Relaxed structures from a DFT study of Hf(NH2)F3 adsorbed on Hf/N-terminated HfN(100)

They can include metastable forms and reference structures, such as a clean host or a free molecule. Learned potentials proposed many of the starting structures, and made any amorphous part.

A slab (F3H2Hf41N41), relaxed in rev-vdW-DF2 with the first 40 atoms held:
87
Lattice="10.1277 0 0 0 10.1277 0 0 0 25" pbc="T T F"
N 0.01 0 6
Hf 5.074 0 6
N 3.048 1.013 6
Hf 8.112 1.013 6
Hf 1.023 2.026 6
N 6.087 2.026 6
Hf 4.061 3.038 6
N 9.125 3.038 6
N 2.035 4.051 6
Hf 7.099 4.051 6
Hf 0.01 5.064 6
N 5.074 5.064 6
Hf 3.048 6.077 6
N 8.112 6.077 6
N 1.023 7.089 6
Hf 6.087 7.089 6
N 4.061 8.102 6
Hf 9.125 8.102 6
Hf 2.035 9.115 6
N 7.099 9.115 6
Hf 0.01 0 8.265
N 5.074 0 8.265
Hf 3.048 1.013 8.265
N 8.112 1.013 8.265
N 1.023 2.026 8.265
Hf 6.087 2.026 8.265
N 4.061 3.038 8.265
Hf 9.125 3.038 8.265
Hf 2.035 4.051 8.265
N 7.099 4.051 8.265
N 0.01 5.064 8.265
Hf 5.074 5.064 8.265
N 3.048 6.077 8.265
Hf 8.112 6.077 8.265
Hf 1.023 7.089 8.265
N 6.087 7.089 8.265
Hf 4.061 8.102 8.265
N 9.125 8.102 8.265
N 2.035 9.115 8.265
Hf 7.099 9.115 8.265
N 0.014 0.001 10.548
Hf 5.103 0.011 10.534
Hf 0.997 2.019 10.527
N 6.082 2.025 10.539
Hf 4.078 3.028 10.525
N 9.125 3.043 10.549
Hf 7.103 4.02 10.534
Hf 0.001 5.053 10.523
Hf 3.049 6.076 10.513
Hf 6.095 7.101 10.524
Hf 9.12 8.128 10.528
Hf 2.026 9.122 10.523
N 7.101 9.11 10.549
N 3.049 1.013 10.554
Hf 8.108 1.015 10.637
N 2.038 4.046 10.558
N 5.079 5.065 10.559
N 8.112 6.076 10.555
N 1.019 7.088 10.556
N 4.061 8.107 10.559
Hf 3.049 1.013 12.694
Hf 2.051 4.049 12.701
Hf 5.074 5.081 12.703
Hf 8.114 6.077 12.695
Hf 1.023 7.072 12.7
Hf 4.046 8.104 12.703
N 1.037 2.031 12.816
Hf 6.017 2.06 12.815
N 4.038 3.054 12.835
Hf 9.162 3.113 12.783
N 7.095 4.067 12.829
N 0.024 5.081 12.838
N 3.049 6.076 12.835
N 6.075 7.072 12.837
N 9.133 8.089 12.817
Hf 7.062 9.04 12.783
N 2.056 9.099 12.837
Hf 0.092 10.086 12.783
N 5.061 10.119 12.83
N 8.12 1.01 12.883
Hf 8.142 0.997 14.901
F 9.999 0.073 15.042
F 9.039 2.846 15.045
F 7.206 9.295 15.045
N 6.217 1.963 15.166
H 5.437 1.435 15.567
H 6.179 2.91 15.556

A slab (F3H2Hf41N41), relaxed in rev-vdW-DF2 with the first 40 atoms held:
87
Lattice="10.1277 0 0 0 10.1277 0 0 0 25" pbc="T T F"
N 0.01 0 6
Hf 5.074 0 6
N 3.048 1.013 6
Hf 8.112 1.013 6
Hf 1.023 2.026 6
N 6.087 2.026 6
Hf 4.061 3.038 6
N 9.125 3.038 6
N 2.035 4.051 6
Hf 7.099 4.051 6
Hf 0.01 5.064 6
N 5.074 5.064 6
Hf 3.048 6.077 6
N 8.112 6.077 6
N 1.023 7.089 6
Hf 6.087 7.089 6
N 4.061 8.102 6
Hf 9.125 8.102 6
Hf 2.035 9.115 6
N 7.099 9.115 6
Hf 0.01 0 8.265
N 5.074 0 8.265
Hf 3.048 1.013 8.265
N 8.112 1.013 8.265
N 1.023 2.026 8.265
Hf 6.087 2.026 8.265
N 4.061 3.038 8.265
Hf 9.125 3.038 8.265
Hf 2.035 4.051 8.265
N 7.099 4.051 8.265
N 0.01 5.064 8.265
Hf 5.074 5.064 8.265
N 3.048 6.077 8.265
Hf 8.112 6.077 8.265
Hf 1.023 7.089 8.265
N 6.087 7.089 8.265
Hf 4.061 8.102 8.265
N 9.125 8.102 8.265
N 2.035 9.115 8.265
Hf 7.099 9.115 8.265
Hf 8.132 1.002 10.517
Hf 1.029 1.995 10.527
Hf 4.058 3.024 10.523
Hf 7.105 4.051 10.519
Hf 0.021 5.072 10.528
Hf 3.047 6.099 10.525
Hf 6.083 7.093 10.516
Hf 9.153 8.111 10.528
Hf 5.057 10.119 10.526
N 3.05 1.01 10.563
N 6.095 2.021 10.555
N 9.134 3.036 10.551
N 2.039 4.045 10.552
N 5.071 5.061 10.557
N 8.116 6.082 10.554
N 1.03 7.088 10.565
N 4.053 8.108 10.573
Hf 2.037 9.115 10.608
N 7.106 9.115 10.561
N 0.007 10.126 10.55
Hf 6.101 2.025 12.697
Hf 9.127 3.05 12.695
Hf 2.044 4.047 12.695
Hf 5.085 5.046 12.709
Hf 8.108 6.072 12.7
Hf 7.106 9.113 12.702
N 5.111 0.009 12.807
N 8.11 1.018 12.814
Hf 3.093 1.06 12.795
N 1.028 2.031 12.82
N 4.077 3.047 12.841
N 7.109 4.047 12.847
N 0.012 5.045 12.845
N 3.062 6.046 12.804
Hf 1.01 7.025 12.796
Hf 4.13 8.067 12.797
N 9.123 8.092 12.822
Hf 10.123 0.009 12.854
N 6.107 7.078 12.852
N 2.031 9.117 12.864
F 2.932 0.828 14.992
F 1.105 7.296 14.993
Hf 2.252 9.01 15.124
N 0.238 10.017 15.082
H 0.277 0.792 15.565
H 9.665 9.449 15.569
F 3.092 8.592 16.805

A slab (F3H2Hf41N41), relaxed in rev-vdW-DF2 with the first 40 atoms held:
87
Lattice="10.1277 0 0 0 10.1277 0 0 0 25" pbc="T T F"
N 0.01 0 6
Hf 5.074 0 6
N 3.048 1.013 6
Hf 8.112 1.013 6
Hf 1.023 2.026 6
N 6.087 2.026 6
Hf 4.061 3.038 6
N 9.125 3.038 6
N 2.035 4.051 6
Hf 7.099 4.051 6
Hf 0.01 5.064 6
N 5.074 5.064 6
Hf 3.048 6.077 6
N 8.112 6.077 6
N 1.023 7.089 6
Hf 6.087 7.089 6
N 4.061 8.102 6
Hf 9.125 8.102 6
Hf 2.035 9.115 6
N 7.099 9.115 6
Hf 0.01 0 8.265
N 5.074 0 8.265
Hf 3.048 1.013 8.265
N 8.112 1.013 8.265
N 1.023 2.026 8.265
Hf 6.087 2.026 8.265
N 4.061 3.038 8.265
Hf 9.125 3.038 8.265
Hf 2.035 4.051 8.265
N 7.099 4.051 8.265
N 0.01 5.064 8.265
Hf 5.074 5.064 8.265
N 3.048 6.077 8.265
Hf 8.112 6.077 8.265
Hf 1.023 7.089 8.265
N 6.087 7.089 8.265
Hf 4.061 8.102 8.265
N 9.125 8.102 8.265
N 2.035 9.115 8.265
Hf 7.099 9.115 8.265
Hf 5.082 0.015 10.517
Hf 8.109 1.038 10.519
Hf 1.017 2.036 10.525
Hf 4.09 3.052 10.525
Hf 10.113 5.063 10.525
Hf 3.07 6.072 10.525
Hf 6.095 7.065 10.531
Hf 9.118 8.093 10.518
Hf 2.036 9.12 10.518
N 0.004 0.001 10.553
N 3.052 1.023 10.551
N 6.091 2.025 10.573
N 9.125 3.045 10.564
N 2.042 4.056 10.551
Hf 7.099 4.063 10.601
N 5.077 5.065 10.555
N 8.107 6.068 10.579
N 1.027 7.086 10.56
N 4.066 8.109 10.553
N 7.099 9.121 10.563
Hf 3.037 1.014 12.696
Hf 2.039 4.059 12.691
Hf 1.037 7.1 12.709
Hf 4.061 8.121 12.696
Hf 7.103 9.121 12.705
Hf 0.017 10.122 12.697
N 5.075 0.006 12.83
N 8.123 1.007 12.795
N 1.044 2.024 12.839
Hf 6.075 2.004 12.831
N 4.056 3.041 12.814
Hf 9.193 3.021 12.798
N 0.042 5.075 12.802
Hf 5.034 5.11 12.837
N 3.034 6.095 12.835
Hf 8.14 6.14 12.823
N 6.075 7.13 12.816
N 2.038 9.123 12.847
N 7.102 4.033 12.852
N 9.134 8.121 12.856
F 6.256 2.331 14.933
F 8.95 3.042 14.963
Hf 7.253 4.257 15.127
N 5.174 4.928 15.118
H 4.484 4.264 15.488
H 5.043 5.807 15.629
F 7.797 5.146 16.742
